First-principles data

Formula, Theory, Formation energy with the atom's chemical potential taken in crystalline Si [eV]
"Si hopping along Si⁰-Si²⁺-O at a Si(110)/SiO2 interface, model G (entry 40: Si-Si 2.35 Å, Si-O-Si 145°) at -3.0% strain", "HSE06 (VASP, on relaxed structures, arrangements: 3)", 2.70